Computed values

We ran DFT-r2SCAN on a V$_{\mathrm{Al}}$-C$_{\mathrm{i}}$ pair in Al$_5$Mo (#167) (vacancy on the 18e Al site, in a hole beside the vacant site) (remark: not checked against measurements) and found that its ΔE$_f$ relative to the most stable C site (Al-rich limit set by E$_f$ = 0 for a native defect) is 1.27 eV, its ΔE$_f$ relative to the most stable C site (Mo-rich limit set by E$_f$ = 0 for a native defect) is 0.55 eV and its relative formation energy of C (most stable site = 0) at chemical potentials midway between the two limits is 0.82 eV.